{"compound": "Co₂YGe₂ (100) surface", "space_group": "I4/mmm", "system": "d_slab = 3.9 Å", "method": "DFT (PBEsol)", "E_surf [J/m^2]": 1.83}
{"compound": "ReTaSi₄ (100) surface", "space_group": "C2/m", "system": "d_slab = 4.0 Å", "method": "DFT (PBE)", "E_surf [J/m^2]": 2.06}
{"compound": "Ti₂C (dititanium carbide)", "space_group": "R3̄m", "system": "(112̄0) face, d_slab = 7.7 Å", "method": "DFT (PBE)", "E_surf [J/m^2]": 2.89}
{"compound": "NaCaLaI6", "space_group": "P312", "system": "(11-20) surface, 7.9 Å film", "method": "DFT (PBE)", "E_surf [J/m^2]": 0.14}
{"compound": "PdCoFe₂ (110) surface", "space_group": "P4/mmm", "system": "d_slab = 7.8 Å", "method": "DFT-LDA", "remark": "doubtful: it includes the strain energy of another functional's geometry", "E_surf [J/m^2]": 2.56}
{"compound": "ordered In₀.₅Ga₀.₅Te (112̄0) surface", "space_group": "R3̄m", "system": "d_slab = 8.5 Å", "method": "DFT (PBEsol)", "E_surf [J/m^2]": 0.30}
{"compound": "rock-salt indium(III) nitride (110) surface", "system": "d_slab = 8.3 Å", "method": "PET-OMAD-S (machine-learned potential)", "E_surf [J/m^2]": 1.67}
{"compound": "CuAgBr₂ (112̄0) surface", "space_group": "R3m", "system": "d_slab = 8.4 Å", "method": "PET-OMat-S (machine-learned potential)", "E_surf [J/m^2]": 0.03}
{"compound": "C2Si", "space_group": "P3m1", "system": "(11-20) surface, 8.8 Å film", "method": "DFT (PBEsol)", "E_surf [J/m^2]": 2.22}
{"compound": "CrSi2-type tantalum digermanide (0001) surface", "system": "d_slab = 4.5 Å", "method": "PET-OMAD-S (machine-learned potential)", "E_surf [J/m^2]": 1.71}
{"compound": "SnHfS₄ (110) surface", "space_group": "Imma", "system": "d_slab = 5.1 Å", "method": "DFT (PBEsol)", "E_surf [J/m^2]": 0.44}
{"compound": "h-magnesia (0001) surface", "system": "d_slab = 8.5 Å", "method": "DFT (PBEsol)", "remark": "doubtful: it includes the strain energy of another functional's geometry", "E_surf [J/m^2]": 0.92, "experiment": "MgO (phase not stated): surface energy = 1.2 J/m² (single crystal, effective cleavage initiation energy, approximate mean, precracked and tested at 77 K, double-cantilever beam cleavage)"}
{"compound": "Nb₂TiCN₂ (101̄0) surface", "space_group": "P3̄m1", "system": "d_slab = 8.1 Å", "method": "DFT (PBE)", "E_surf [J/m^2]": 2.37}
{"compound": "Cs₂GeCl₆ (cesium hexachlorogermanate)", "space_group": "Fm3̄m", "system": "(111) face, d_slab = 17.7 Å", "method": "revPBE", "remark": "doubtful: it includes the strain energy of another functional's geometry", "E_surf [J/m^2]": -0.01}
{"compound": "Al₁₂Mo (001) surface", "space_group": "Im3̄", "system": "d_slab = 3.8 Å", "method": "PET-OMAD-S (machine-learned potential)", "E_surf [J/m^2]": 1.36}
{"compound": "ordered Zr₀.₅Ti₀.₅O₂ (001) surface", "space_group": "P2₁", "system": "d_slab = 10.3 Å", "method": "r2SCAN meta-GGA", "E_surf [J/m^2]": 2.49}
{"compound": "InScO₃ (0001) surface", "space_group": "R3̄", "system": "d_slab = 4.8 Å", "method": "MACE-MPA-0+D3(BJ) (machine-learned potential)", "E_surf [J/m^2]": 1.67}
{"compound": "AlIn₂Sb₃ (112̄0) surface", "space_group": "P3m1", "system": "d_slab = 9.1 Å", "method": "DFT (PBE)", "remark": "doubtful: it includes the strain energy of another functional's geometry", "E_surf [J/m^2]": 0.40}
{"compound": "NbC (niobium monocarbide)", "space_group": "F4̄3m", "system": "(110) face, d_slab = 8.6 Å", "method": "rSCAN", "remark": "doubtful: it includes the strain energy of another functional's geometry", "E_surf [J/m^2]": 2.07, "experiment": "NbC (Fm-3m): mean surface energy = 2.35 J/m²"}
{"compound": "GaSc₂N₃ (010) surface", "space_group": "Immm", "system": "d_slab = 9.0 Å", "method": "DFT (PBEsol)", "remark": "doubtful: it includes the strain energy of another functional's geometry", "E_surf [J/m^2]": 1.21}
{"compound": "MgSiN₂ (magnesium silicon nitride)", "space_group": "R3̄m", "system": "(112̄0) face, d_slab = 8.5 Å", "method": "r2SCAN meta-GGA", "E_surf [J/m^2]": 2.20}
{"compound": "ZrSiS (zirconium silicon sulfide)", "space_group": "P4/nmm", "system": "(100) face, d_slab = 5.3 Å", "method": "PET-OMAD-S (machine-learned potential)", "E_surf [J/m^2]": 1.87}
{"compound": "orthorhombic Cu2GeSe3", "space_group": "Imm2", "system": "(100) surface, 6.1 Å film", "method": "PBE+D3(BJ)", "remark": "doubtful: it includes the strain energy of another functional's geometry", "E_surf [J/m^2]": 0.57}
{"compound": "NiPtSi₂ (010) surface", "space_group": "Pmn2₁", "system": "d_slab = 5.4 Å", "method": "r2SCAN meta-GGA", "remark": "doubtful: it includes the strain energy of another functional's geometry", "E_surf [J/m^2]": 1.94}